DFT results

At the r2SCAN+rVV10 level, one H2 molecule in a-TiO2 (at one cell's bottleneck, in a ring of 5 Ti and 5 O atoms, centred 1.67 Å from the nearest atom of the undisturbed glass, closest contact H to O 2.03 Å, at the transition state) (remark: a learned potential made the glass; for the intact gas, which may also react with the glass) shows a net Bader charge on the molecule of -0.01 e, an intramolecular bond length of 0.738 Å, a maximum displacement d_max of any glass atom of 0.52 Å and a glass deformation energy E_def of 0.40 eV. According to rev-vdW-DF2, gaseous Re2(CO)10 (from the crystal with space group C2/c, 2 formula units per primitive cell) has a magnitude of the molecular dipole of 0.00 D, a lowest harmonic vibrational frequency of 39 cm⁻¹, a Re-C bond length (avg.) of 1.987 Å and a mean Re-Re bond length of 3.084 Å.